With DFT (r2SCAN), we obtain for BiNaS₂ (R3̄m) a volume of 24 Å³/atom.
With DFT (PBE), we obtain for a slab model of the (110) surface of CuAl₂ (~12 Å thick) a work function of 4.4 eV.
With DFT (PBEsol), we obtain for a neutral O vacancy (V_{O}) (site 5 of 5) in NbTaO₅ (Pm) (calculated in a cell of 28 atoms) (remark: doubtful: the moment doesn't fit the electron count, so bands are partly filled on this k-mesh) a calculated widest gap near the Fermi level of 2.011 eV and a calculated gap between filled and empty levels of 0.000 eV.
With DFT (PBE), we obtain for a slab model of the (010) surface of MoWNb (film thickness ~9 Å, plane indexed on the ordered lattice, Si replacing the outermost Mo atoms) a mean distance to the nearest neighbour of 2.683 Å, a height between the outermost atoms of 6.974 Å and a distance from a replaced site to the nearest atom of the rest of the film of 2.610 Å.
With PET-OMAD-S (machine-learned potential), we obtain for Nb2C (P-3m1) a volume of 14 Å³/atom.
With vdW-DF2, we obtain for the (110) GeSiO₄ surface (C222₁) (10.2 Å thick film) an ionization potential of 8.6 eV.
With EAM (force field), we obtain for Al₁₄PtNi (Cmmm) a bulk modulus of 76 GPa.
With DFT (PBEsol), we obtain for Bi substituting for Sn in HfSnSiGeO8 (Imm2) (1 in 4) a lattice constant a of 6.445 Å, a lattice constant b of 6.556 Å, a lattice constant c of 6.029 Å, a mean distance from the doped site to its 6 nearest neighbours of 2.189 Å and a change in volume per atom of 1.685 %.